Q: What does r2SCAN+D3(BJ)-ATM give for monoclinic Ca₃LaTi₄O₁₂ (#6)?
A: The DOS within ~0.4 eV of EF is 0.211 states/eV per atom.

Q: What does LDA give for a Cl atom occupying a S lattice site (Cl_S) in tetragonal UPS (#129) (substitution level 1/8)?
A: The DOS within ~0.4 eV of EF is 1.716 states/eV per atom, the near-EF spin polarization is 48.45 %, the total spin moment per cell is 14.75 Bohr magnetons and the max. atomic spin moment ms is 1.541 Bohr magnetons.

Task: estimate the r²SCAN result for a tetragonal YMnSiN(100) slab (#129) (5.4 Å thick).
Answer: workfunction 3.7 eV

Task: estimate the HSE result for a neutral Hf-on-Ti antisite (Hf_Ti) (site 1 of 2) in monoclinic HfTi₂GeO₈ (#6) (24 atoms/cell).
Answer: calculated largest energy gap near the Fermi level 4.880 eV and calculated energy separation between the highest filled and lowest empty states 4.880 eV